| Compound | Symmetry | System | Functional | Volume [Å³/atom] |
|---|---|---|---|---|
| ZnCa5O6 | P-6m2 | -1.5% isotropic strain within the (0001) plane | DFT (PBE) | 15.6 |
| MoW2NbS8 | P3m1 | - | PBE+D3(BJ) | 17.6 |
| Co2Ni3Si10 | R-3m | +1.5% uniaxial strain along [0001] | DFT (LDA) | 12.6 |
| SnHfO4 | Pmn2_1 | 20 GPa | PET-OMat-S (machine-learned potential) | 11.5 |